Computed values

| crystal | symmetry | theory | effective mass of electrons [m_e] |
|---|---|---|---|
| AuRbSe | Cmcm | r²SCAN+rVV10 | 0.41 |
| YCeS3 | Pnma | r2SCAN | 0.70 |